fluorine-terminated m-HfO$_{2}$(001) with a bridging F density of 7.6 nm⁻², surface Hf atom (bonded to 4 O and 2 F, and to O of the adsorbate; 0.9 Å below the adsorbate-free surface's top heavy atom) beside intact adsorbed MoO2Cl2, at a coverage of 0.95/nm²; r2SCAN ΔSCF on r2SCAN+rVV10 geometries (remark: its lab check passed, but had no case like this; one of several forms of this termination; the surface is metastable, as it has a lower form; partly dissociated, with a bond stretched by over 18%; its calibration, in a metal, may not carry over; less sure for a transition metal in a compound); Hf 4f7/2 binding energy (referenced to the vacuum level of the adsorbate-free surface, calibrated to one measured line): 22.65 eV
solution-phase equilibrium HO$_{2}$⁻ + [Ga(HO$_{2}$)(H$_{2}$O)$_{5}$]²⁺ ⇌ [Ga(HO$_{2}$)$_{2}$(H$_{2}$O)$_{4}$]⁺ + H$_{2}$O (solvent: water), ligand, in any protonation state: peroxide; r2SCAN-D4/SMD//B3LYP-D4 with 12 explicit outer waters (remark: the same calculation in ωB97M-V/SMD missed its lab check; the method's mean absolute error on like measurements is 1.9 log units); log10 of the complex formation constant at 25 °C: 4.0
monoclinic (P21/c) ZrO2 with Ga on 3.12% of the cation sites, Sc on 3.12% of the cation sites and compensating vacancies on 1.56% of the O sites, stress-free, one quasi-random Zr30GaScO63 cell; HSE06; ε$_{r}$^S (static, mean): 19.7; smallest principal value of ε$_{r}$^S (static): 17.1; intermediate principal static κ at fixed strain: 20.3; highest principal static relative permittivity at constant strain: 21.6
freestanding 6-cation-layer (001) slab cleaved from bulk C2/m β-Ga$_{2}$O$_{3}$, indexed on a 12.2 × 3.0 × 5.8 Å cell, 2×1 cell, with 1 × (O replaced by 2 F) on each face per 37 Å² cell; one-shot HSE06 on r2SCAN+rVV10 orbitals and geometries (remark: not checked against measurements; the k-mesh can miss a band edge); mean electron affinity χ of the two faces, referenced to the bulk conduction band minimum: 5.31 eV
gas-phase dissociative electron attachment e⁻ + ZnCl(OEt) → Zn(OEt)⁻ + Cl; ωB97M-V//ωB97X-D3(BJ) (remark: not checked against measurements); E$_{th}$ (thermochemical, 0 K): 2.80 eV
hydroxylated monoclinic ZrO$_{2}$(001) with 7.5 bridging OH/nm², reaction O-H* + HfCl4 → O-HfCl3* + HCl (first ligand exchange), 1.07 nm² surface cell; ωB97M-V//r2SCAN+rVV10 (remark: r2SCAN+rVV10 missed its lab check on barriers; a higher saddle may lie on the way; a lower path may exist; the saddle covers only a later part of the step); forward reaction barrier from the adsorbed state: 1.36 eV; E$_{TS}$ − E(separated reactants): -1.61 eV; ΔE‡_rev (adsorbed products): 0.66 eV
gas-phase ion-pair formation e⁻ + SbCl2(OEt) → SbCl2⁻ + OEt⁺ (rearranged) + e⁻; CCSD(T)//ωB97X-D3(BJ) (remark: not checked against measurements; a ground state's spin is unsure); E$_{th}$ (thermochemical, 0 K): 7.66 eV
cobalt monoboride in Pnma, structure optimized with r2SCAN, axes chosen so that a > c > b; LAK (remark: it has a gap, or nearly one, in some functional, so may be no metal); areal ballistic conductance for transport normal to the (111) plane: 0.0566 ×10¹⁵ S/m²
reaction cyclo[CH2CH2CH2CHCHCH]* → chd* + H* on Si-terminated tetragonal WSi2(112), chd: 1,3-cyclohexadiene; r2SCAN+rVV10//rev-vdW-DF2 (remark: the same calculation in rev-vdW-DF2 missed its lab check; the barrier may be too low, as DFT didn't follow the whole path); forward activation barrier from the adsorbed reactant: 0.84 eV
GaRhY in Pnma, r2SCAN-relaxed structure, b < a < c; PBEsol + Boltzmann transport with a constant mean free path (remark: not checked against measurements); transverse orbital magnetoresistance Δρ/ρ at Bλ = 100 T nm (averaged over three axes): 3.3 %; transverse orbital magnetoresistance Δρ/ρ at Bλ = 1000 T nm (averaged over three axes): 64 %; three-axis-averaged longitudinal orbital magnetoresistance at Bλ = 100 T·nm: 1.7 %; three-axis-averaged longitudinal orbital magnetoresistance at Bλ = 1000 T·nm: 29 %
MoP in P-6m2, free-standing 2.39 nm thick (0001) film, 15 atomic layers, both faces Mo-terminated; r2SCAN (remark: not checked against measurements); energy ΔE above the bulk crystal at T = 0 K with Mo metal as the reservoir for atoms in excess of stoichiometry: 0.251 eV per atom; excess energy normalised by nominal surface area (T = 0 K, extra atoms referred to molybdenum metal): 3.33 J/m^2
alpha-quartz SiO2 in P3221, interstitial O, charge -1, spin 1/2, about C1 symmetry, nucleus: Si with 5 O at 1.65 to 1.82 Å, 1.82 Å from the atom with the most spin; DD-PBE0 on HSE06 geometries (remark: the isotropic part lacks core polarization); isotropic hyperfine constant a(²⁹Si): 66.6 MHz; axial spin-dipolar term b of the ²⁹Si A-tensor (A∥ = a$_{iso}$ + 2b): -2.28 MHz
gas-phase reaction cyclo[C(CHCH2)CHCHCHCHCH] → cyclo[C(CCH2)CHCHCHCHCH] + H; CCSD(T)//PBE0-D3(BJ); reaction enthalpy at 298 K: 431.9 kJ mol⁻¹
conversion of H$_{2}$O and Ge(SiH$_{3}$)(OSiH$_{3}$)$_{3}$ to Ge(OH)(OSiH$_{3}$)$_{3}$ and SiH$_{4}$ in an aqueous medium, solutes in molecular (undissociated) form, 1 M in pure water, implicit solvation only; r2SCAN-D4/SMD//B3LYP-D4 (remark: checked against only a few measurements); change in Gibbs energy on reaction at 25 °C: -21.6 kJ mol⁻¹
wurtzite beryllia in P6$_{3}$mc, zinc interstitial defect; r2SCAN with HSE06 band edges (remark: a lower state may be missing; the host's gap may be too narrow; the guest may have taken a host atom's site); (2+/+) level relative to the valence band maximum: 5.69 eV; (2+/+) level's depth below the conduction band minimum: 3.88 eV; (+/0) level relative to the valence band maximum: 6.33 eV; donor ionization energy (+/0): 3.23 eV
an isolated pair of neutral Cr and Ba atoms, lowest electronic state found, head-on collision, by centre-of-mass energy; scalar-relativistic PBE0 (remark: not checked against measurements); apsis of the collision at 1 eV: 2.273 Å; apsis of the collision at 3 eV: 1.965 Å; apsis of the collision at 10 eV: 1.657 Å; apsis of the collision at 30 eV: 1.394 Å; apsis of the collision at 100 eV: 1.107 Å; apsis of the collision at 300 eV: 0.864 Å